{"compound": "SrCaN4", "space_group": "C2", "system": "Lu substituting for Sr, 1 in 4", "method": "PBEsol+U", "density of states within about 0.4 eV of the Fermi energy [states/eV per atom]": 0.420}
{"compound": "Ti4CuNiAl6", "space_group": "P-3m1", "method": "EAM (force field)", "remark": "doubtful: it relaxed to a cell whose proportions differ from the given one's by over 8%", "transverse sound velocity v_t of the polycrystalline aggregate [km/s]": 2.367, "Debye temperature Θ_D from the average sound velocity [K]": 315.0}
{"compound": "312 MAX phase Zr3C2Sn", "system": "Hf substituting for Zr (3-fold site), 1-in-18 replacement", "method": "MACE-MPA-0 (machine-learned potential)", "energy of substitution [eV]": -0.02}
{"compound": "T-YNbO4", "system": "Re substituting for Nb, 1-in-8 replacement", "method": "hybrid DFT (HSE06)", "calculated energy separation between the highest filled and lowest empty states [eV]": 2.506, "total magnetic moment per cell [Bohr magnetons]": 2, "max. atomic spin moment m_s [Bohr magnetons]": 0.993}
{"compound": "orthorhombic Ni2MoGe3", "space_group": "Pmc21", "method": "hybrid DFT (HSE06)", "calculated energy band gap [eV]": 0.00}
{"compound": "orthorhombic Cu2SiSe2S", "space_group": "Cmc21", "method": "hybrid DFT (HSE06)", "E_form [eV atom⁻¹]": -0.46}
{"compound": "rhombohedral KTlO2", "space_group": "R-3m", "system": "(11-20) surface, 6.9-Å-thick slab", "method": "DFT (PBEsol)", "electron affinity χ [eV]": 3.39}
{"compound": "tetragonal Sb2H8IBr", "space_group": "P4mm", "method": "vdW-DF-C09", "Voigt–Reuss–Hill shear modulus [GPa]": 10.76, "Hill-averaged Young's modulus [GPa]": 27.91, "frequency of the highest optical mode at Γ in the computed cell [cm-1]": 1858, "E_mix (ref. SbH4Br and SbH4I, both P4/nmm) [meV atom⁻¹]": 6.161, "ν_H": 0.296}
{"compound": "triclinic Zr4Ru", "space_group": "P-1", "method": "DFT (r2SCAN)", "density of states within about 0.4 eV of the Fermi energy [states/eV per atom]": 1.012, "Voigt–Reuss–Hill shear modulus [GPa]": 48.70, "Hill-averaged Young's modulus [GPa]": 127.8, "ν_H": 0.312, "polycrystalline longitudinal sound velocity [km/s]": 4.883, "transverse sound velocity v_t of the polycrystalline aggregate [km/s]": 2.553}
{"compound": "cubic K2RuBr6", "space_group": "Fm-3m", "method": "TM", "density of states within about 0.4 eV of the Fermi energy [states/eV per atom]": 0.424, "near-E_F spin polarization [%]": -93.24, "max. atomic spin moment m_s [Bohr magnetons]": 1.403}
{"compound": "Ga3S4", "space_group": "I41/amd", "system": "Cd substituting for Ga (4-fold site), 1 in 12", "method": "OFR2", "density of states within about 0.4 eV of the Fermi energy [states/eV per atom]": 0.235}
{"compound": "orthorhombic TaTiRu6", "space_group": "Pmm2", "method": "SevenNet-0 (machine-learned potential)", "E_form [eV atom⁻¹]": -0.24}
{"compound": "rhombohedral YZrHCl", "space_group": "R3m", "system": "(11-20) surface, 3.5-Å-thick slab", "method": "optB88-vdW", "density of states within about 0.2 eV of the Fermi energy [states/eV per atom]": 1.032}
{"compound": "rhombohedral K3YCl6", "space_group": "R-3", "system": "neutral Cl self-interstitial, 30-atom supercell, referenced to the pure elements", "method": "DFT (PBEsol)", "remark": "doubtful: the cell, or its vacuum, may be too small for this result", "E_f [eV]": 0.66}
{"compound": "monoclinic LaAg4In8", "space_group": "C2/m", "system": "Pt substituting for Ag (site 2 of 2), 25% Pt-doped", "method": "DFT (PBEsol)", "density of states within about 0.4 eV of the Fermi energy [states/eV per atom]": 0.355}
{"compound": "HfGaS", "space_group": "P4/nmm", "method": "r²SCAN+SOC", "density of states within about 0.4 eV of the Fermi energy [states/eV per atom]": 0.339}